gaseous Al(CH2CHCH2)I2, partial pressure 10 Pa in 100 Pa of N2 by unimolecular rate theory on r2SCAN-D4//PBE0-D3(BJ) (remark: the same calculation in ωB97M-V missed its lab check on main-group rates) -> log₁₀ of the overall single-step unimolecular decomposition rate (s⁻¹) at 100 °C -11.5, log₁₀ of the overall single-step unimolecular decomposition rate (s⁻¹) at 200 °C -6.2, log₁₀ of the overall single-step unimolecular decomposition rate (s⁻¹) at 300 °C -2.5, log₁₀ of the overall single-step unimolecular decomposition rate (s⁻¹) at 400 °C 0.2, temperature for a total one-step unimolecular decomposition rate of 0.01 s⁻¹ 315 °C